Computed values

When bulk MgO (magnesia, Fm-3m) is measured, the band gap is 7.8 eV. Calculations on a (110)-oriented rock-salt MgO surface (10.5 Å film) with HSE06 hybrid DFT yield a computed band gap of 3.43 eV.
With PET-MAD-S 1.6 (machine-learned potential), we obtain for a neutral C interstitial in ZrNbC2 in R-3m (28-atom cell, from the pure elements) a defect formation energy of 4.15 eV.
With DFT (PBEsol), we obtain for neutral hydrogen in an interstitial position (H_i) in LiN3Si2 in Cmc21 (36-atom cell) a net spin magnetic moment per cell of 1 μB and a largest local magnetic moment (spin contribution) of 0.058 μB.
With DFT (PBEsol), we obtain for the Mn-Fe compound MnFe3 in P4/mmm a near-Fermi-level density of states (DOS, window half-width ≈ 0.4 eV) of 1.182 states/eV per atom, a spin polarisation in the vicinity of the Fermi level of 46.35 % and a largest local magnetic moment (spin contribution) of 2.053 μB.
Calculations on the (001) surface of copper phosphide CuP2 in P21/c (7.0 Å film) with DFT (PBE) yield an E_vac − EF of 5.19 eV.
Calculations on the cadmium indium gallium selenide CdInGaSe4 in I-4 with revPBE yield a mean atomic volume of 29.8 Å^3/atom.
With PBE+D3(BJ), we obtain for Cs2TeSeO8 in I-4m2 (remark: doubtful: it includes the strain energy of another functional's geometry) a heat of formation of -0.87 eV per atom.
With DFT (PBE), we obtain for CsK3Ag2Bi2 in Pm a compression modulus of 14 GPa.
With EAM (force field), we obtain for the Fe-Pt-Ni-Ag compound Fe3Pt6NiAg2 in C2/m a compression modulus of 224 GPa.
Calculations on a sheet of W3Se5S with PET-OMAD-S+D3(BJ) (machine-learned potential) yield a heat of formation of -0.48 eV per atom.
With DFT (PBEsol), we obtain for the (010) surface of platinum palladium silicide PtPdSi2 in P21/m (7.1 Å film) (remark: doubtful: it includes the strain energy of another functional's geometry) a surface formation energy of 1.62 J m-2.
Calculations on a 2D sheet of Pt3S3Se2Te with PET-OMAD-S (machine-learned potential) (remark: doubtful: the cell and its end members may not have kept one structure) yield an enthalpy of mixing from the two-dimensional end members PtSSe and PtSTe of the same structure type of 0.885 meV/atom.
Calculations on a neutral molybdenum antisite on the tantalum site (Mo_Ta) in MoS3SeTa in P3m1 (24-atom cell, from the pure elements) with vdW-DF-C09 (remark: doubtful: it includes the strain energy of another functional's geometry) yield a defect formation energy of 0.48 eV.
With DFT (PBEsol), we obtain for a substitutional cadmium impurity at the thallium site (Cd_Tl) in a sheet of F3GeTl (1 in 4) a lattice constant a of 4.611 Å, a b-axis length of 5.836 Å, a thickness d from the bottommost to the topmost atom of 5.275 Å, an average distance from the dopant site to its 8 nearest neighbors of 2.848 Å and a ΔA_atom/A_atom of -1.771 %.
With DFT (PBEsol), we obtain for a neutral vacancy on the gallium sublattice (V_Ga) (next to 4 P) in AlAsGa2P2 in Imm2 (30-atom cell) a computed maximum bandgap in the neighbourhood of the Fermi energy of 1.235 eV and a computed gap between the highest occupied and lowest unoccupied levels of 0.000 eV.
Measurements on bulk GeS2 (amorphous) find an optical gap of 3.15 eV. Calculations on a sheet of GeS2 in P42/nmc (4 layers) with HSE06@PBE yield a computed band gap of 2.25 eV.